Computed values

- diffusion of the interstitial O along the coincidence interface of Si-terminated NiSi2(111) with Si-terminated 3C-SiC(111), matched at 9:13 surface cells, rotated by 13.9°, SiC strained by 2.9% and 2.9%: GGA-PBEsol (remark: the same calculation in r2SCAN missed its lab check; an idealized interface) energy change on moving the defect from bulk NiSi2 to the boundary (negative if energetically favourable) -2.03 eV